Calculated properties

Q: What does vdW-DF-cx give for TiZrNi2 (space group Amm2)?
A: The energy of formation is -0.4 eV per atom.

Task: estimate the PET-OMat-S (machine-learned potential) result for Al4P3As (space group P-4m2).
Answer: energy of formation -0.6 eV per atom

Task: estimate the r²SCAN+SOC result for La2CuAgPt4Zn4 (space group P2/m).
Answer: energy of formation -0.7 eV per atom

Q: What does rev-vdW-DF2 give for AuGaSn (space group F-43m)?
A: The energy of formation is -0.2 eV per atom.

Task: estimate the rev-vdW-DF2 result for In3GaGe4O14 (space group R-3m) (remark: doubtful: it includes the strain energy of another functional's geometry).
Answer: energy of formation -1.7 eV per atom

Q: What does SOGGA give for ordered Sn0.2Ge0.6Si0.2 (space group Imm2)?
A: The energy of formation is 0.1 eV per atom.

Task: estimate the r2SCAN result for In2Ga3BSb6 (space group Pmm2).
Answer: energy of formation 0.0 eV per atom

Q: What does optPBE-vdW give for TiIrSi2 (space group Pmc21)?
A: The energy of formation is -0.5 eV per atom.